First-principles data

compound, space group, case, functional, remark, result
HfTe, P4/nmm, -, r2SCAN+rVV10, -, mean atomic volume 24.7 A^3/atom
CsCl-type RhIn(110) slab, -, "top layer RhIn, then RhIn", r²SCAN, -, perpendicular relaxation of the outermost rhodium atoms away from the slab's central plane -0.16 Å; perpendicular relaxation of the outermost indium atoms away from the slab's central plane 0.18 Å
corundum alumina, -, "vacancy-mediated S diffusion on the O sublattice, neutral", HSE, At the highest saddle the closed shell isn't the lowest electronic state, energy barrier for migration within the (0 0 1) plane 4.98 eV; energy of the highest saddle point for an impurity jump 4.79 eV
SrAgP(10-11) slab, P6_3/mmc, "top layer half a plane of Sr, then Ag, from the bulk band edges", r²SCAN, -, IP 2.29 eV